Computed values

formula; case; theory; remark; activation barrier with respect to the separately adsorbed reactants [eV]
the reaction Me-amd* + H2O2* → HMe-amd* + OOH* on Co(0001); HMe-amd: N,N'-dimethylacetamidine, Me-amd: N,N'-dimethylacetamidinate; RPBE//rev-vdW-DF2; a reactant or product has no intact minimum; 0.44
the reaction Zr(CH3CH(CH2)CH3)CpCl2* + H* → ZrCpCl2* + CH3CH(CH3)CH3* on Al-terminated D023-ZrAl3(110); -; rev-vdW-DF2; this method missed its lab check; 0.66
acac* + H2O* → Hacac* + OH* on Cu(111); Hacac: acetylacetone (enol), acac: acetylacetonate; rev-vdW-DF2; "this method missed its lab check; a lower minimum lies just before the saddle"; 0.06
surface step MoCl5* + Al* → MoCl4* + AlCl* on an Mo(110) slab carrying 14.3 preadsorbed Al atoms per nm²; supercell area of 1.12 nm²; RPBE//rev-vdW-DF2; "it may split as it lands; a lower path, on which other bonds change too, may exist"; 0.76
reaction TiCpCl3* + H* → TiCpCl2* + HCl* on N/Ti-terminated TiN(100); -; r2SCAN+rVV10//rev-vdW-DF2; "the same calculation in rev-vdW-DF2 missed its lab check; an adsorbed state has a lower form, perhaps behind a barrier; only an estimate, as no saddle converged; a reactant or product has no intact minimum"; 0.81
reaction Ni(tmeda)Cl* + Al(CH3)3Cl* → Ni(tmeda)(CH3)Cl* + Al(CH3)2Cl* on Al-terminated Ni2Al3(10-11); tmeda: tetramethylethylenediamine; r2SCAN+rVV10//rev-vdW-DF2; the same calculation in rev-vdW-DF2 missed its lab check; 1.26
reaction TiCp2* + H* → Ti(Cp)* + CpH* on Si-terminated TiSi(210) (axes b < c < a); -; optB88-vdW//rev-vdW-DF2; "the same calculation in rev-vdW-DF2 missed its lab check; the surface itself rearranges; the path may rise further; a lower minimum lies just before the saddle; only an estimate, as no saddle converged"; 1.43
surface reaction RhCl(PF3)2(ads) + Al(CH3)2(ads) → Al(CH3)2Cl(ads) + Rh(PF3)2(ads) on Rh(100); -; rev-vdW-DF2; "this method missed its lab check; a bond is so stretched that an adsorbate may be little more than its pieces"; 0.25
the reaction NH3* + F* → NH2* + HF* on Ir(211) precovered with 12.8 F per nm²; 1.09 nm² cell; rev-vdW-DF2; "this method missed its lab check on clean surfaces' barriers; the layer rearranges into a higher form than its reference, and a lower one may exist"; 1.34
reaction Sc(Me-amd)3* + H* → Sc(Me-amd)2* + HMe-amd* on Al/Sc-terminated Al3Sc(111) precovered with 6.9 H per nm²; 2.03 nm² cell, HMe-amd: N,N'-dimethylacetamidine, Me-amd: N,N'-dimethylacetamidinate; rev-vdW-DF2; "this method missed its lab check on clean surfaces' barriers; the search may have missed a lower arrangement of the layer; the barrier may be too low, as DFT didn't follow the whole path; a lower path may have been missed; only an estimate, as no saddle converged"; 1.27
reaction NiCp(NO)* + H* → Ni(NO)* + CpH* on Al-terminated NiAl(100); -; RPBE//rev-vdW-DF2; "an adsorbate's ring lies on the surface, and has nearly left its metal; only an estimate, as no saddle converged"; 1.75
reaction H2* + I* → HI* + H* on Sc/Si-terminated ScSi(010) (axes c < a < b); -; rev-vdW-DF2; this method missed its lab check; 1.91